IrZn2Ga [P6_3/mmc, no. 194] | r2SCAN | wavelength at the reflectance minimum 670 nm | R at the reflectance dip 39 %
La5AuGa4Al15 [I4mm] | r2SCAN | wavelength at the reflectance minimum 470 nm | R at the reflectance dip 56 %
YFeCoSi2 [I-4m2, no. 119] | r2SCAN | wavelength at the reflectance minimum 480 nm | R at the reflectance dip 37 %
Ba2CaPtO6 [Fm-3m, no. 225] | r2SCAN | wavelength at the reflectance minimum 500 nm | R at the reflectance dip 3 %